Calculated properties

According to r²SCAN, Na3AuO in Pm-3m has a hole effective mass (harmonic mean over directions) of 0.755 m_e.

At the GGA-PBE level, Sc2GaAlN4 in Pm shows a hole effective mass (harmonic mean over directions) of 2.148 m_e, a polycrystalline shear modulus in the Voigt-Reuss-Hill approximation of 60.86 GPa, a Hill-averaged Young's modulus of 160.8 GPa and a highest zone-center phonon frequency of the computed cell of 664.1 cm⁻¹.